{"compound": "monoclinic GaAl7Te12", "space_group": "Pm, monoclinic", "method": "r2SCAN+rVV10 with independent particles and HSE06's gap, at long wavelengths", "static birefringence Δn (IPA)": 0.087, "zero-frequency IPA refractive index n(0)": 2.73}